{"compound": "AsB2P", "space_group": "I-42d", "system": "uniaxially strained by -0.8% along [001]", "method": "GFN1-xTB (tight binding)", "electron effective mass m* [mₑ]": 0.39}
{"compound": "Ni4AgAl3", "space_group": "P4/mmm", "method": "GGA-PBEsol", "formation energy [eV per atom]": -0.5}